PBEsol predicts that a (0001) slab of PdRh (about 9 Å thick ({0001} on the underlying hexagonal axes), with Au for the outermost Pd) has a calculated VBM–CBM gap of 0.0 eV. MACE-MPA-0+D3(BJ) (machine-learned potential) predicts that RbGeVCl$_6$(11$\bar{2}$0) (P312) (9.8 Å film) has a surface energy σ of 0.2 J/m². HSE06 gives Cu$_2$Ni$_2$Co(0001) (P$\bar{3}$m1) (10.2 Å film) (remark: doubtful: the cells may be in different spin or electronic states, so their differences needn't come from the stated change) a DOS within ~0.2 eV of E$_F$ of 0.304 states/eV per atom, a spin polarisation of the electronic states near the Fermi level of -24.23 % and a maximum local spin moment of 1.962 μ_B. HSE06 gives a neutral $\mathrm{V_{Nb}}$ center (site 2 of 3) in Mo$_3$Nb$_5$ (P4/mmm) (32-atom cell, Nb-rich) (remark: doubtful: it includes the strain energy of another functional's geometry) an E$_f$ of 4.4 eV. LDA predicts that a neutral $\mathrm{In_{Sc}}$ center (site 2 of 4) in In$_3$Sc$_4$N$_7$ (Imm2) (28-atom cell, from the pure elements) (remark: doubtful: it includes the strain energy of another functional's geometry) has an E$_f$ of 4.4 eV. HSE06 gives IrRuMnGe(110) (F$\bar{4}$3m) (8.5 Å film) a work function of 4.6 eV. PBEsol gives BiMg$_{15}$ (P$\bar{6}$m2) a DOS within ~0.4 eV of E$_F$ of 0.445 states/eV per atom. evGW0@r2SCAN gives MoSeTe (P6$_3$mc) a calculated VBM–CBM gap of 0.9 eV. MS-B86bl gives Cu$_2$La$_2$O$_5$ (Pbam) a DOS within ~0.4 eV of E$_F$ of 0.244 states/eV per atom. HISS predicts that Pd substituting for Cu in Nb2CuAl3 (P63/mmc) (16.7% Pd) has a DOS within ~0.4 eV of E$_F$ of 0.215 states/eV per atom. PBEsol gives NbTiO$_4$ (Cm) a DOS within ~0.4 eV of E$_F$ of 0.534 states/eV per atom. PET-OMat-S+D3(BJ) (machine-learned potential) predicts that Cd4S2TeSe (I-4) has a ΔE$_f$ of -0.6 eV/atom. HISS predicts that the (100) surface of TaPd3 (P21/m) (9.5 Å film) has a work function of 4.8 eV. r2SCAN+D3(BJ)-ATM predicts that NbHg$_2$F$_6$ (P$\bar{3}$1m) has a DOS within ~0.2 eV of E$_F$ of 0.065 states/eV per atom. PBEsol predicts that the (001) surface of YAuSi (Pnma) (15.4 Å film) has a mean NN distance of 2.690 Å, a slab thickness d between the centres of the outermost atoms of 14.30 Å and a shortest interatomic contact of 2.538 Å. LDA gives ZnLiNaTe$_2$(11$\bar{2}$0) (P3m1) (13.3 Å film) a calculated E$_g$ (direct) of 1.418 eV.